- Ta<sub>12</sub>V (space group R-3m, no. 166), neutral vanadium vacancy, 52-atom cell: r2SCAN+D3(BJ)-ATM mean density of states in a window of roughly ±0.4 eV centred on E<sub>F</sub> 0.862 states/eV per atom
- TlI<sub>3</sub> (thallous triiodide) (space group Pnma, no. 62), (001)-oriented surface, 14.4 Å film: DFT-r2SCAN ionization energy 6.4 eV
- MgNbOsGa (space group F-43m), (110) surface, 19.9 Å film: MS1 workfunction 4.2 eV
- CoSn<sub>4</sub>(100) surface (space group P4/nbm, no. 125), 12.4 Å film: r2SCAN+rVV10 workfunction 4.3 eV
- Na2LaSbTe2S2 (space group P2/m): DFT-r2SCAN calculated density 4.427 g/cm³, mean distance to the closest neighbouring atom 2.945 angstrom, unit-cell parameter a 7.544 angstrom, lattice constant b 4.310 angstrom, lattice parameter c 7.701 angstrom, β (conventional cell) 110.3 °
- Ru<sub>2</sub>Ni (space group Cmcm, no. 63), Co at the Ni position, 1 in 12: DFT-r2SCAN mean density of states in a window of roughly ±0.4 eV centred on E<sub>F</sub> 1.055 states/eV per atom
- Pd<sub>4</sub>Ni<sub>2</sub>Ge<sub>2</sub>Si (space group Amm2, no. 38), Ir at the Pd position (site 1 of 3), 1 in 16: optB88-vdW mean density of states in a window of roughly ±0.4 eV centred on E<sub>F</sub> 0.317 states/eV per atom
- Ge<sub>2</sub>SbTeSe<sub>2</sub> (space group Pm, no. 6): DFT-HSE06 (remark: doubtful: it includes the strain energy of another functional's geometry) Ge<sub>2</sub>SbSe<sub>3</sub>–Ge<sub>2</sub>SbTe<sub>3</sub> mixing energy (P21/m endmembers as reference) 13.94 meV/atom
- Au<sub>7</sub>Al<sub>5</sub> (space group C2/m, no. 12), Hg at the Al position (12-fold site), 1 in 15: r2SCAN+D3(BJ)-ATM mean density of states in a window of roughly ±0.4 eV centred on E<sub>F</sub> 0.258 states/eV per atom
- Na<sub>2</sub>H<sub>4</sub>NiSe<sub>2</sub>O<sub>10</sub> (space group P-1, no. 2), N at the O position (site 4 of 5), 1 in 20: DFT-PBEsol energy of substitution 4.7 eV
- L21 DyAg2In: PBEsol+D3(BJ)+U mean Fermi speed 1.408 10⁵ m/s
- In<sub>2</sub>AlSb<sub>3</sub> (space group P1, no. 1), Ge at the Al position, 1 in 6: MACE-MPA-0 (machine-learned potential) energy of substitution 0.1 eV